First-principles data

Task: estimate the LAK on r²SCAN geometries result for an O atom (bonded to 3 In and 1 Ga; 2.59 Å from the defect) at interstitial H (charge +1; as a hydroxyl; nearest metals Ga at 2.4 Å, In at 2.6 Å, In at 2.7 Å, In at 2.8 Å and In at 3.1 Å) in amorphous oxide of In and Ga in the atomic ratio 3:1 (remark: such values missed their lab check; a learned potential made the glass).
Answer: quadrupole coupling C_Q of ¹⁷O 2.11 MHz